Calculated properties

the reaction [Ru(C2H4NO2)2(H2O)2]⁺(aq) ⇌ [Ru(C2H4NO2)2(OH)(H2O)](aq) + H⁺(aq) (ligand, in any protonation state: glycinate) was studied in PBE0-D3(BJ)/SMD//B3LYP-D4 with no outer waters and a literature proton hydration energy (remark: the same calculation in ωB97M-V/SMD missed its lab check; the method's mean absolute error on like measurements is 4.1 log units), where its pKa at 25 °C equals 4.5.
the aqueous-phase reaction Ge(C2H4NO2)2(OH)2 + H2O → Ge(C2H4NO2)2(OH)3⁻ + H⁺ (ligand, in any protonation state: glycinate) was studied in DLPNO-CCSD(T)/CBS//B3LYP-D4 plus ωB97M-V/SMD solvation with no outer waters and a literature proton hydration energy (remark: the same calculation in ωB97M-V/SMD missed its lab check; the method's mean absolute error on like measurements is 4.4 log units), where its pKa at 25 °C equals 14.6.
the aqueous equilibrium [Hg(C2H3N3)(H2O)5]²⁺ ⇌ [Hg(C2H3N3)(OH)(H2O)]⁺ + 3 H2O + H⁺ (ligand, in any protonation state: 1,2,4-triazole) was studied in DLPNO-CCSD(T)/CBS//B3LYP-D4 plus ωB97M-V/SMD solvation with no outer waters and a literature proton hydration energy (remark: the same calculation in ωB97M-V/SMD missed its lab check; the method's mean absolute error on like measurements is 4.4 log units), where its pKa at 25 °C equals -9.0.
Within ωB97M-V/SMD//B3LYP-D4 with 12 explicit outer waters, the equilibrium [Ag(C2O4)(H2O)2]⁻ ⇌ [Ag(C2O4)(OH)]²⁻ + H2O + H⁺ in aqueous solution (ligand, in any protonation state: oxalate) (remark: this method missed its lab check; the method's mean absolute error on like measurements is 1.6 log units) is found to have a pKa at 25 °C of 11.0 and a standard Gibbs energy of reaction at 25 °C of 62.7 kJ/mol.